Calculations on the (100) Pu2Ni2In surface (space group P4/mbm) (7.1 Å thin film) with MACE-MPA-0 (machine-learned potential) (remark: not the ground state) yield a surface energy per unit area of 1.16 J m⁻².
Calculations on the (110) NiAgAl2 surface (space group P4/mmm) (8.2 Å thin film) with DFT (LDA) (remark: doubtful: it includes the strain energy of another functional's geometry) yield a surface energy per unit area of 1.51 J m⁻².